DFT results

Task: estimate the r2SCAN result for Na4AuI2Cl (#10).
Answer: ε(0) 7.6

Q: What does LDA (VWN) give for SiSe2 (silicon(IV) selenide) (#164) (on the lattice of SiS2)?
A: The theoretical band gap is 0.00 eV.
Experiment gives unstrained SiSe2 (phase not stated) a band gap of 2.4 eV.